Simulation summary

Crystal & Space group & Case & Method & Result \\
\hline
Nb8NiPt3 & I4mm & - & GGA-PBEsol & mean atomic volume 16.4 Å3/atom \\
Ti10Ge3Si3 & Amm2 & neutral Ti vacancy (next to 2 Ge, 3 Si and 10 Ti), 32-atom host supercell, chemical potentials taken from the elemental phases & PET-MAD-S 1.6 (machine-learned potential) & defect formation energy 3.24 eV \\
Ta3Mo & P-1 & neutral Ta-on-Mo antisite, 32-atom cell & AM05 & D(E) averaged from about 0.4 eV below to about 0.4 eV above EF 1.071 states/eV per atom \\
wurtzite SiGe & - & - & GGA-PBEsol & bulk modulus B 82 GPa \\